formula	system	theory	remark	Arrhenius activation energy for product desorption into the gas phase at 250 °C [eV]	decadic logarithm of the rate constant for release of the gaseous product from the surface in s⁻¹ at 250 °C	log10 of the fraction of impinging molecules that react at 250 °C
a-SiO2 slab with 4.1 surface OH per nm²	reaction O-H* + Zr(NMe2)4 → O-Zr(NMe2)3* + HNMe2 (Zr(NMe2)4 = tetrakis(dimethylamido)zirconium) at a full inhibitor layer of bis(dimethylamino)dimethylsilane (bound by SiMe2(NMe2)2 + H* → SiC4H12N* + C2H7N; 2.1 per nm²), less one molecule per cell,, 1.45 nm² cell, gas at 10 Pa	transition-state theory on optB88-vdW//r²SCAN+rVV10	not checked against measurements; an upper limit; one patch of a glass that a learned potential made; the reference layer relaxed to a lower form; the slab has a lower form; with estimated vibrations	0.62	11.4	0.0